Computed values

At the PBEsol+DMFT level, Ti7PtAg4 (C2/m) shows a maximum dynamically screened moment of a d shell in the paramagnetic state of 0.653 μB, an instantaneous d-shell moment (maximum over sites) of 1.747 μB and a quasiparticle mass enhancement of 1.530.